Compound  System  Method  Closest-contact distance between adsorbate O and surface F atoms not bonded to each other [Å]  Largest Δd(O-O) on adsorption [Å]
O3 on fluorinated rutile GeO2(110) (5.6 terminal F and 5.6 bridging F per nm²)  undissociated, 0.93 molecules/nm²  r2SCAN+rVV10  2.83  0.000